Computed values

a search for hops corrected in HSE06 (with a learned potential, which alone relaxed some or all structures) run on Rh2O3(II)-type In2O3, ion: Ag, by: interstitial, directions: 1 finished: lowest barrier to long-range interstitial Ag migration with the HSE06 hybrid functional = 0.25 eV